First-principles data

Sr2Zn2Al (Immm) | r²SCAN | unit cell dimension a: 4.517 Å | unit-cell parameter b: 5.824 Å | c-axis length: 10.06 Å | mass density: 4.179 g/cm^3 | mean nearest-neighbour distance: 2.918 Å
Hg3Zn2Te5 (R3m) | PET-MAD-S 1.6 (machine-learned potential) | lowest zone-center optical phonon frequency (negative if imaginary): 17.31 1/cm | lattice thermal conductivity (κxx + κyy + κzz)/3 at 300 K: 1.153 W m-1 K-1 | κL (⊥ c, 300 K): 1.359 W m-1 K-1 | c-axis κ_lat at 300 K: 0.742 W m-1 K-1 | direction-averaged lattice contribution to the thermal conductivity at 300 K with every element isotopically pure: 1.167 W m-1 K-1